DFT results

compound & theory & remark & relative energy of the surface-bond-cleaving geometry versus the lowest-lying intact geometry [eV] \\
\hline
Mo_6 adsorbed on NH-for-N substituted TiN(111) (the next N layer fully replaced by NH) & r2SCAN+rVV10 & an idealized termination; this method missed its lab check; reactions weren't searched for, so a lower one may exist & -3.47 \\